Calculations on the gas-phase ion-pair formation e⁻ + GeMeF3 → GeMeF2⁺ + F⁻ + e⁻ with ωB97M-V//ωB97X-D3(BJ) (remark: not checked against measurements) yield a 0 K thermochemical threshold energy of 10.39 eV.